Calculated properties

| Formula | System | Method | Remark | Initial-state Ga 1s core-level binding energy shift relative to the Ga average in the defect-free film [eV] | Ga 1s BE shift (initial state only, same atom, defective minus pristine) [eV] |
|---|---|---|---|---|---|
| amorphous InGaZnO4 (cooled at 270 K/ps) | Ga atom (bonded to 4 O; 3.79 Å from the defect) at an O vacancy (charge 0; the missing O was bonded to 2 Ga and 1 Zn; nearest metals Zn at 1.6 Å, Ga at 1.8 Å, Ga at 1.8 Å, Zn at 3.2 Å and In at 3.4 Å) | r²SCAN | not checked against measurements; a learned potential made the glass; with the core hole its sign may differ | 0.04 | 0.07 |